According to rev-vdW-DF2, the band of the antisymmetric deformation of SiH3 bonded to O (mixed with the umbrella of SiH3 bonded to O; Si-O stretch of O bonded to Ga and Si; the higher in wavenumber of 2 such; one mode per cell) at the reacting site before the step O-SiH3* + H2O → O-SiH2(OH)* + H2 (earlier: SiH3(NiPr2) binds at O-H and loses NiPr2 as HNiPr2) on amorphous InGaZnO4 with a surface OH density of 6.9 nm⁻² (in-plane cell area of 1.2 nm²) (remark: not checked against measurements; one small patch, and a learned potential made the glass) has an integrated IR absorption intensity per cell, polarised along the surface normal of 6.4 km/mol.
At the DFT (PBEsol) level, the band of the bend of OH bonded to two Hf (the higher in wavenumber of 2 such; 3 modes per cell) at the reacting site before the step O-H* + TaCl5 → O-TaCl4* + HCl on HfO2(-111) (monoclinic, hydroxylated, terminal OH 2.3/nm², bridging OH 2.3/nm²) (in-plane cell area of 1.3 nm²) (remark: not checked against measurements; rough, from few k-points) shows an in-plane IR intensity per cell (x + y) of 310 km/mol.
At the DFT (PBEsol) level, the band of the torsion of OH bonded to Si (the higher in wavenumber of 2 such; one mode per cell) at the reacting site after the step O-H* + MoO2Cl2 → O-MoO2Cl* + HCl on Si(111)–OH at 100% coverage of the Si atop sites (in-plane cell area of 1.2 nm²) (remark: not checked against measurements; an idealized termination; the product may have lower forms; rough, from few k-points) shows an in-plane IR intensity per cell (x + y) of 230 km/mol.
According to r2SCAN+rVV10, the band of the symmetric C-H stretch of CH3 bonded to N (the higher in wavenumber of 2 such; one mode per cell) at the reacting site after the step N-H* + Hf(NMe2)4 → N-Hf(NMe2)3* + HNMe2 on amorphous Si3N4 surface carrying 4.3 × 10¹⁴ NH2/cm² and 4.3 × 10¹⁴ NH/cm² (in-plane cell area of 1.2 nm²) (remark: not checked against measurements; one small patch, and a learned potential made the glass; the product may have lower forms) has an integrated IR absorption intensity per cell, polarised along the surface normal of 24 km/mol.
At the DFT (PBEsol) level, the band of the Zn-S stretch of SH bonded to Hf and Zn (mixed with the antisymmetric Hf-Cl stretch of Cl bonded to Hf; 2 modes per cell) at the reacting site after the step S-H* + HfCl4 → S-HfCl3* + HCl on cubic (zinc-blende) ZnS(110) with H2S adsorbed two-thirds molecularly and one-third dissociatively as SH and H, at one molecule per surface Zn site (in-plane cell area of 1.2 nm²) (remark: not checked against measurements; the product may have lower forms) shows an integrated IR absorption intensity per cell, polarised along the surface normal of 16 km/mol.
At the r2SCAN+rVV10 level, the band of the symmetric C-H stretch of CH3 bonded to Si (3 modes per cell) at the reacting site after the step N-H* + SiMe3(NMe2) → N-SiMe3* + HNMe2 on (10-10) face of GaN whose topmost Ga atoms each carry one NH2 and whose topmost N atoms each carry one H (in-plane cell area of 1.0 nm²) (remark: not checked against measurements; the product may have lower forms) shows an integrated IR absorption intensity per cell, polarised along the surface normal of 4.1 km/mol.
At the r2SCAN+rVV10 level, the band of the symmetric Ir-O stretch of OH bonded to two Ir (one mode per cell) at the reacting site before the step OH* → O* + H* (earlier: OH is adsorbed alone) on bare Ir(111) surface (in-plane cell area of 1.0 nm²) (remark: not checked against measurements) shows an integrated IR absorption intensity per cell, polarised along the surface normal of 5.5 km/mol.
According to DFT (PBEsol), the band of the rock of CH3 bonded to Al (mixed with the motion of the slab's own bonds; 3 modes per cell) at the reacting site after the step O-SiMe3* + AlMe3 → O-AlMe2* + SiMe4 (earlier: SiMe3(NMe2) binds at O-H and loses NMe2 as HNMe2) on alpha-cristobalite SiO2 (101) surface carrying 4.9 × 10¹⁴ single silanols/cm² (in-plane cell area of 1.6 nm²) (remark: not checked against measurements; the product may have lower forms; less sure, as it couples to atoms that were held; rough, from few k-points) has an in-plane IR intensity per cell (x + y) of 27 km/mol.